DFT results

- adsorption of B2H6 on bare hexagonal La2O3(0001), associative (non-dissociative) adsorption at 0.83 nm⁻²: r2SCAN+rVV10 (remark: at best metastable, as a reacted form is lower in r2SCAN+rVV10) minimum H-La distance between adsorbate H and surface La 2.85 Å, largest B-H bond length change, adsorbed minus free molecule 0.005 Å